First-principles data

crystal & symmetry & system & functional & remark & result \\
\hline
C on O's site in a stack of monoclinic HfO2(001) between TaN(001) electrodes & - & 2.2 Å from the electrode's outer plane at interface 1, at a site bonded to 2 Hf + 1 Ta, 7.5×10¹³ per cm² & r2SCAN & one site in one model & number of electrons the electrode gains from the defect, from Bader analysis -0.61; closest-neighbor bond length of the C atom, to Ta 1.95 Å; Bader effective charge of the C atom (negative = electrons gained) -1.89 e \\
alpha-Al2O3 & R-3c & interstitial Co, net spin 0 μB at charge -1 and 1 μB at charge -2 & r2SCAN & a lower electronic state was found; one charge would lose its carrier to a band; such energies were too low in their lab check & vertical photoionisation energy for electron release from charge state -2 3.28 eV; vertical emission energy for radiative capture of a hole by the defect in charge state -2 3.88 eV \\
atomic O adsorbed on hydroxylated rutile SnO2(110), with 4.7 terminal OH and 4.7 bridging OH per nm² & - & coverage 0.78 per nm² & ωB97M-V//r2SCAN+rVV10 & not checked against measurements; depends on the slab's thickness; at best metastable, as a reacted form is lower in r2SCAN+rVV10; a bond of the surface opens & adsorption energy, negative when adsorption is favourable -1.27 eV; ΔE$_{ads}$ relative to ½ O$_{2}$(g) 1.40 eV \\
Ni/Mo(110), single adatom at a close-packed step & - & - & transition-state theory on PBEsol with r2SCAN+rVV10's prefactor & the same calculation in r2SCAN+rVV10 missed its lab check on barriers; the prefactor is assumed, and may be tenfold off & per-path rate constant for interlayer exchange down the step at 25 °C 0.00025 s⁻¹; per-path rate constant for interlayer exchange down the step at 100 °C 0.36 s⁻¹; per-path rate constant for interlayer exchange down the step at 250 °C 1500 s⁻¹; per-path rate constant for interlayer exchange down the step at 400 °C 150000 s⁻¹ \\
pristine am-InGaZnO$_{4}$ surface & - & C atom (bonded to H, 2 C and Ru; one of 10 alike) of intact adsorbed RuCp2, at a coverage of 0.86/nm² & HSE06 ΔSCF on r2SCAN+rVV10 geometries & not checked against measurements; one small patch, and a learned potential made the glass; a bond of the surface opens & core-level C 1s binding-energy shift (relative to C bonded to H, 2 C and Ru in gaseous RuCp2) 1.25 eV \\
the gas-phase dissociative electron attachment e⁻ + ClNO → NCl + O⁻ & - & - & r2SCAN-D4//ωB97X-D3(BJ) & not checked against measurements & 0 K thermochemical limit for the reaction 3.86 eV \\
gas-phase dissociation AlCl(NMe3) → Al(NMe3) + Cl & - & - & PBE0-D3(BJ)//ωB97X-D3(BJ) & not checked against measurements & 0 K bond dissociation energy 5.05 eV \\
Ti$_{5}$Si$_{3}$(0001) slab with one F atom substituted at the Si site 2.6 Å below its Si/Ti-terminated surface & - & relaxed F position: off-site & RPBE on rescaled rev-vdW-DF2 geometries & the same calculation in rev-vdW-DF2 missed its lab check on pure metals; reference state: run without spin, though it may be magnetic & E$_{segr}$ from a like site at 5.1 Å depth to this site (negative if exothermic) -0.14 eV \\
gaseous triethylantimony (SbEt3) & - & Sb atom (bonded to 3 C), molecule in vacuo & HSE06 ΔSCF on r2SCAN+rVV10 geometries & its lab check passed, but lacked some of these elements & ΔBE(Sb 3d5/2) vs. gas-phase SbH$_{3}$ (reference Sb bonded to 3 H) -1.58 eV \\
reaction Ta(N(CH3)2)4(NH2)* + H* → Ta(N(CH3)2)3(NH2)* + HN(CH3)2* on N-terminated ε-TaN(10-11) & - & - & harmonic transition-state theory on RPBE//rev-vdW-DF2 & a much lower path may exist & log10 of the site-normalized forward rate constant in s⁻¹ at unit coverages, 200 °C -16.1; log10 of the site-normalized forward rate constant in s⁻¹ at unit coverages, 300 °C -10.9; log10 of the site-normalized forward rate constant in s⁻¹ at unit coverages, 400 °C -7.3; log10 k$_{b}$ (s⁻¹ per site, unit coverages) at 300 °C -25.2 \\
copper & No. 225 & chlorine interstitial, lowest-energy site, Cl coordinated by 6 Cu, Cl from HCl with H$_{2}$ released & r2SCAN+rVV10 on rescaled r2SCAN geometries & not checked against measurements; the small cell strains the interstitial, raising its energy & solution energy without ZPE correction 5.08 eV; ZPE-corrected solution energy (ZPE from r2SCAN) 5.09 eV \\
α-cristobalite SiO2(101) with 4.9 single silanols per nm² & - & surface O atom (bonded to H and Si, and to Al of the adsorbate; donating an H bond to O; 0.1 Å below the adsorbate-free surface's top heavy atom) beside the adsorbed product of the step O-AlMe(OiPr)* + NH3 → O-Al(NH2)(OiPr)* + CH4 (earlier: AlMe2(OiPr) monomer binds at O-H and loses Me as CH4), coverage 0.61 per nm² & r2SCAN ΔSCF on r2SCAN+rVV10 geometries & its lab check passed, but had no case like this; the product may have lower forms & O 1s XPS peak position on a binding-energy scale zeroed at the adsorbate-free surface's vacuum level and calibrated with one measured line 539.99 eV; O 1s relative binding energy (substrate line set to zero) 2.02 eV; initial-state part of BE(O 1s) − BE(substrate O 1s) 1.76 eV; core-hole screening contribution to the O 1s BE shift relative to the substrate signal 0.26 eV \\
O vacancy holding two H in amorphous In-Zn oxide (In:Zn = 5:1) & - & E$_{F}$ = E$_{CBM}$, μ referenced to ½O$_{2}$ and ½H$_{2}$ & HSE06 & a learned potential made the glass; not checked against measurements & standard deviation of the formation energy over sites, charge state +2 0.36 eV; standard deviation of the formation energy over sites, charge state 0 0.40 eV \\
monoclinic hafnium oxide & - & hafnium-site rhodium, total magnetic moment 1 μB for q = 0 and 0 μB for q = -1 & r2SCAN & such energies were too low in their lab check & vertical emission energy for radiative electron capture at charge state 0 2.45 eV; vertical photoionisation energy for electron release from charge state -1 3.98 eV \\
an isolated pair of neutral Na and Ba atoms & - & lowest electronic state found, positive if the Ba end is positive & scalar-relativistic r2SCAN & - & dipole moment at a separation of 0.2 Å -0.97 D; dipole moment at a separation of 0.25 Å -1.94 D; dipole moment at a separation of 0.3 Å -0.98 D; dipole moment at a separation of 0.35 Å -1.16 D; dipole moment at a separation of 0.4 Å -1.94 D; dipole moment at a separation of 0.45 Å -1.05 D \\
(100)-oriented Si slab with a 2×1 reconstruction and every dimer atom singly terminated by F & - & one impact of a neutral 25 eV Ar atom, incident along the normal, on a line that passes 1.28 Å from F 1.5 Å above the top and 1.26 Å from Si at the top, slab at 0 K, at the moment of the greatest force on the projectile & r2SCAN+rVV10 on r2SCAN geometries & not checked against measurements; one trajectory, not a mean & potential energy relative to the slab at rest and the projectile at infinity 4.40 eV \\
single Fe atom on suspended h-BN monolayer with a tetravacancy centred on one N whose 6 edge atoms are each terminated by one H & - & - & rev-vdW-DF2 on r2SCAN+rVV10 geometries & the same calculation in r2SCAN+rVV10 missed its lab check & E$_{b}$ at the lowest-energy site, relative to the free atom (positive = bound) 0.43 eV; energy at the top of the pass-through barrier, relative to the atom far from the sheet 0.25 eV; ΔE at the most stable site, relative to an adatom on the defect-free sheet -0.14 eV; energy relative to an adatom on the pristine sheet at the transition state for passing through 0.54 eV \\
gaseous W(NH2)⁻ & - & quintet, anion of: amidotungsten & ωB97X-D3(BJ) & - & stockholder (Hirshfeld) charge on W -0.68 e; total Hirshfeld charge of the coordinated NH2 group -0.32 e; Hirshfeld spin population on the W atom 3.90; Hirshfeld spin density on the amido ligand 0.10 \\
non-crystalline In–Ga–Zn oxide with [In]:[Ga]:[Zn] = 2:1:1 & - & O atom (bonded to 1 Ga and 3 Zn; 3.65 Å from the defect) at interstitial H (charge +1; as a hydroxyl; nearest metals Zn at 2.5 Å, Ga at 2.5 Å, In at 2.6 Å, Ga at 2.7 Å and In at 2.8 Å) & LAK on r2SCAN geometries & such values missed their lab check; a learned potential made the glass & ¹⁷O quadrupole coupling C_Q (eQV_zz/h) 3.54 MHz \\
dissociative attachment (e + NbS → Nb + S⁻, gas phase) & - & - & r2SCAN-D4//ωB97X-D3(BJ) & not checked against measurements & 0 K thermochemical limit for the reaction 3.26 eV \\
interstitial hydrogen near the interface between amorphous Al$_{2}$O$_{3}$ and the underlying amorphous SiO$_{2}$ & - & host a-Al$_{2}$O$_{3}$, depth from interface 2: 4.9 Å, bonded neighbors: 1 O at q = +1, 2 Al at q = -1 & TASK & one site in one model; a metastable level in HSE06; the H stays a proton, with its electrons on the stack's own atoms; the same calculation in HSE06 missed its lab check & Fermi level above the amorphous Al$_{2}$O$_{3}$ VBM at which charge states +1 and 0 have equal formation energy 4.73 eV \\
β-silicon nitride & No. 176 & silicon-site silver, total magnetic moment 2 μB for q = -1 and 1 μB for q = -2 & HSE06 & such barriers missed their lab check, and real ones can be far lower & Marcus hole-capture barrier, q = -2 0.73 eV \\
10-cation-layer rutile (P42/mnm) TiO$_{2}$(001) slab in vacuum & - & under -2% biaxial strain, clean surfaces & r2SCAN+rVV10 & not checked against measurements & average M–O_2c bond length at the lower-vacuum-level surface 1.85 Å; average Bader charge of O bonded to 2 cations at the surface with the lower vacuum level -1.13 e \\
alpha-Ga2O3 & R-3c & Gd on Ga's site, with the pure elements as reservoirs & r2SCAN with HSE06 band edges & the guest's 4f shell is frozen; not checked against measurements & defect formation energy E^f for a mid-gap Fermi level -2.56 eV; favored charge state for the Fermi level at the gap center 0.00 e \\
a shorted capacitor of wurtzite Al0.67Sc0.33N (0001) between Pt(111) electrodes & - & 8 cation planes thick, ordered alloy with zigzag chains of the rarer cation, fcc Pt strained to fit the film, abrupt single-domain model, with Si in place of all the outermost cations at its top interface, polarized toward the top interface & LDA on r2SCAN+rVV10 geometries & not checked against measurements; an electrode reconstructed & E$_{⊥}$ in the film (normal to the film plane, negative if opposing P) 3.8 MV/cm \\
adsorbate-free (111) surface of CoSi$_{2}$ with Si/Co/Si as its top three atomic layers & - & C atom (bonded to O and W; one of 4 alike) of intact adsorbed W(CO)6, at a coverage of 0.91/nm² & r2SCAN ΔSCF on r2SCAN+rVV10 geometries & its lab check passed, but had no case like this; partly dissociated, with a bond stretched by over 18%; at best metastable, as a reacted form is lower & binding energy E$_{b}$ of the carbon 1s level with respect to the Fermi energy after calibration to one experimental line 285.80 eV \\
Lu-substituted wurtzite AlN (33.3% cation-site substitution) & - & film orientation (0001), -1% biaxial strain, Al$_{32}$Lu$_{16}$N$_{48}$ simulation cell, one quasi-random structure & r2SCAN+rVV10 & not checked against measurements & lattice parameter a 3.278 Å; lattice constant c 5.167 Å \\
HCl adsorbed on Si$_{0.5}$Ge$_{0.5}$(100) terminated by OH at every dimer Si and H at every dimer Ge, on alternating sides of the row & - & undissociated, 0.82 molecules/nm² & r2SCAN+rVV10 & one random arrangement of the alloy & deformation energy of the surface 0.04 eV; adsorbate deformation energy 0.04 eV; interaction energy between the distorted adsorbate and distorted surface -0.57 eV; E$_{ads}$,nl (nonlocal dispersion part of the adsorption energy) -0.11 eV; ΔZPVE upon adsorption 0.05 eV; highest-frequency harmonic mode of the adsorbate 2298 cm^-1 \\
Mn impurity at the Σ9 (114)[1$\bar{1}$0] symmetric tilt grain boundary in face-centered cubic Ir & - & one impurity atom per 1.25 nm² & RPBE & the same calculation in r2SCAN missed its lab check & segregation energy at the most stable site, relative to a substitutional site in bulk Ir (negative = favorable segregation) -0.21 eV \\
the reaction CH3CH2CH2CH3* → CH3CH2CH2CH2* + H* on Al-terminated γ-TiAl(110) & - & - & optB88-vdW//rev-vdW-DF2 & the same calculation in rev-vdW-DF2 missed its lab check & forward barrier E$_{a}$,fwd, referenced to the adsorbed reactant 1.60 eV; apparent activation barrier, referenced to the gas-phase reactant 1.17 eV \\
low-k OSG Si-C scission by 2 HF (aqueous, cluster model Si(OSiH$_{3}$)$_{3}$-CH$_{3}$) & - & associative alternative to the most favorable pathway found, 1 M etchant as a preformed complex, 3 added explicit waters & ωB97M-V/C-PCM//B3LYP-D4 & this method missed its lab check & maximum Gibbs energy rise from the reactants or any minimum to a later transition state at 25 °C 193.3 kJ mol⁻¹ \\
O–P bond scission of PO* to O* + P* over the Si termination of NiSi$_{2}$(111) & - & - & r2SCAN+rVV10//rev-vdW-DF2 & not checked against measurements & energy of reaction with all species adsorbed separately 0.29 eV \\